First-principles data

Crystal  Case  Method  Result
gaseous NbCl5(AsH3)⁻  doublet, anion of: (arsine)pentachloroniobium  ωB97X-D3(BJ)  shortest central atom–ligand distance d(Nb–Cl) 2.346 Å; longest Nb–Cl distance from the central atom to a ligand 2.413 Å; Nb–As distance 2.701 Å; As-Nb-Cl bond angle (min.) 75 degrees; widest As–Nb–Cl angle 174 degrees; narrowest Cl–Nb–Cl angle 89 degrees
gaseous NbCl5(OH2)  name: aquapentachloroniobium  ωB97X-D3(BJ)  shortest central atom–ligand distance d(Nb–Cl) 2.234 Å; longest Nb–Cl distance from the central atom to a ligand 2.330 Å; Nb–O distance 2.328 Å; narrowest Cl–Nb–Cl angle 88 degrees; ∠(Cl–Nb–Cl)_max 166 degrees; Cl-Nb-O bond angle (min.) 79 degrees
gaseous NbCl5⁺  doublet, cation of: niobium pentachloride  ωB97X-D3(BJ)  shortest central atom–ligand distance d(Nb–Cl) 2.182 Å; longest Nb–Cl distance from the central atom to a ligand 2.415 Å; narrowest Cl–Nb–Cl angle 63 degrees; ∠(Cl–Nb–Cl)_max 149 degrees
gaseous NbCl5(NMe3)  -  PBE0-D3(BJ)  minimum Nb-Cl distance from the central atom to a ligand 2.264 Å; upper end of the range of central Nb to ligand Cl distances 2.322 Å; interatomic distance between the central niobium atom and the nitrogen atom of the ligand 2.528 Å; IAO atomic charge at the Nb centre 1.31 e; QTAIM charge on the central Nb 2.49 e
gaseous NbCl4(NCO)  name: tetrachloro(isocyanato)niobium  ωB97X-D3(BJ)  shortest central atom–ligand distance d(Nb–Cl) 2.259 Å; longest Nb–Cl distance from the central atom to a ligand 2.311 Å; Nb–N distance 1.971 Å; narrowest Cl–Nb–Cl angle 90 degrees; ∠(Cl–Nb–Cl)_max 120 degrees; Cl-Nb-N bond angle (min.) 89 degrees
gaseous [NbCl5]2  -  PBE0-D3(BJ)  minimum Nb-Cl distance from the central atom to a ligand 2.256 Å; upper end of the range of central Nb to ligand Cl distances 2.557 Å; IAO atomic charge at the Nb centre 1.26 e; QTAIM charge on the central Nb 2.47 e; internuclear distance between the central atoms 3.970 Å
gaseous NbCl4(NEt2)  -  PBE0-D3(BJ)  minimum Nb-Cl distance from the central atom to a ligand 2.304 Å; upper end of the range of central Nb to ligand Cl distances 2.349 Å; interatomic distance between the central niobium atom and the nitrogen atom of the ligand 1.887 Å; IAO atomic charge at the Nb centre 1.34 e; QTAIM charge on the central Nb 2.45 e
gaseous NbCl4(OtBu)  -  PBE0-D3(BJ)  minimum Nb-Cl distance from the central atom to a ligand 2.301 Å; upper end of the range of central Nb to ligand Cl distances 2.346 Å; interatomic distance between the central niobium atom and the oxygen atom of the ligand 1.782 Å; IAO atomic charge at the Nb centre 1.42 e; QTAIM charge on the central Nb 2.56 e